WAl₄ in #8 was studied in r2SCAN meta-GGA, where its mass that the first step takes up as F2 equals 19.5 %.